Computed values

* C12H16Cl2CuN4O2 (space group P-1): HSE06+D3(BJ) enthalpy of formation -0.21 eV/atom
* ordered In0.625Ga0.375N (space group C2/m, No. 12): r2SCAN+SOC (remark: doubtful: it includes the strain energy of another functional's geometry) enthalpy of formation 0.04 eV/atom
* Na2PdF3Cl (space group Amm2): DFT (PBEsol) enthalpy of formation -1.84 eV/atom
* Al5N3PSb (space group R3m, No. 160): DFT (PBEsol) enthalpy of formation -0.76 eV/atom
* Co2AgAl (space group P4/mmm, No. 123): DFT (PBEsol) enthalpy of formation 0.05 eV/atom
* ordered GaTe0.5S0.5 (space group P-3m1, No. 164), 17% unlike-species pairs, P-3m1 ordering: DFT-LDA enthalpy of formation -0.45 eV/atom
* InGa2S3 (space group C2/m, No. 12): rev-vdW-DF2 enthalpy of formation -0.64 eV/atom
* TiMo3Se7Te (space group P3m1): SevenNet-l3i5 (machine-learned potential) (remark: doubtful: it includes the strain energy of another functional's geometry) enthalpy of formation -0.71 eV/atom
* BaZrTiO5 (space group C2/c, No. 15): DFT (r2SCAN) enthalpy of formation -3.54 eV/atom
* Zr2PbC MAX phase: DFT (r2SCAN) enthalpy of formation -0.83 eV/atom
* ZnInAsSe (space group R3m, No. 160): SCAN (remark: doubtful: it includes the strain energy of another functional's geometry) enthalpy of formation -0.51 eV/atom
* tin monophosphide (space group Cmc2_1, No. 36): SevenNet-0+D3(BJ) (machine-learned potential) enthalpy of formation 0.07 eV/atom
* molybdenum monoarsenide (space group Cmcm, No. 63): DFT (r2SCAN) enthalpy of formation -0.17 eV/atom
* Hf3NbO8 (space group Cmmm): DFT (PBEsol) (remark: doubtful: a missing or small moment may come from starting with too little spin, or none) enthalpy of formation -3.20 eV/atom
* BaSrScTiO6 (space group F-43m, No. 216): DFT (PBEsol) enthalpy of formation -3.07 eV/atom
* Re5Al (space group Cmmm, No. 65): MS-B86bl enthalpy of formation 0.08 eV/atom